Calculated properties

| Crystal | Space group | Case | Method | Remark | Result |
|---|---|---|---|---|---|
| BaTeO3 | P21/m | (001) surface, 6.8 Å film | HSE06@PBE | - | electron affinity 1.2 eV |
| NaCl-type scandium phosphide | - | Zr at the Sc position (Zr_Sc), on 1 of 16 sublattice sites | r2SCAN | - | substitution energy 0.1 eV |
| rock-salt ZrN | Fm-3m | (001) surface, 11.4 Å film | PBE | doubtful: it includes the strain energy of another functional's geometry | surface energy 1.3 J/m2 |
| AlB2-type scandium diboride | - | (11-20)-oriented surface, 6.3 Å slab | PBEsol | doubtful | density of states within about 0.2 eV of the Fermi level 0.604 states/eV per atom |
| Ag3CuI4 | P-43m | - | PBE0 | doubtful: it includes the strain energy of another functional's geometry | energy of mixing from CuI and AgI in the F-43m structure 5.063 meV/atom |
| InAlS3 | R-3 | (10-10) surface, 7.3 Å film | PBE | - | computed smallest direct gap 1.485 eV |
| HfGeSi2O8 | C222 | - | SevenNet-l3i5 (machine-learned potential) | - | volume 11 Å³/atom |
| ZnCdSSe | P3m1 | Cl at the Se position (Cl_Se), on 1 of 9 sublattice sites | r2SCAN | - | lattice constant a 4.045 Å; lattice constant c 6.819 Å; mean distance from the doped site to its 4 nearest neighbours 2.686 Å; change in volume per atom 0.714 % |
| Cd5SeTe4 | R3m | - | PBEsol | doubtful: the gap is so narrow that the bands may be inverted | hole mass (harmonic mean over directions) 0.089 m_e |
| Ti2SiGe | P-6m2 | - | PBEsol | - | elastic constant C33 217.8 GPa; elastic constant C44 110.8 GPa |
| RbCsCl2 | P4/mmm | I at the Cl position (I_Cl) (next to 4 Cs and 2 Rb), on 1 of 16 sublattice sites | PBEsol | - | lattice constant a 4.811 Å; lattice constant c 6.765 Å; mean distance from the doped site to its 6 nearest neighbours 3.550 Å; change in volume per atom 2.670 % |
| HfGeSi4N8 | Pm | - | MACE-MPA-0 (machine-learned potential) | - | elastic Debye temperature 544.0 K |